{"compound": "PdPt₁₄Al", "space_group": "Amm2", "method": "r2SCAN", "states at Fermi level with spin-orbit coupling [per eV per atom]": 1.40}
{"compound": "MoRh₂Pt", "space_group": "Amm2", "method": "r2SCAN", "states at Fermi level with spin-orbit coupling [per eV per atom]": 0.87}
{"compound": "Ba2FeHfO6", "space_group": "Fm-3m", "method": "r²SCAN+U", "states at Fermi level with spin-orbit coupling [per eV per atom]": 0.14}
{"compound": "Rb2HgBr", "space_group": "Cmcm", "method": "r²SCAN+rVV10", "states at Fermi level with spin-orbit coupling [per eV per atom]": 0.39}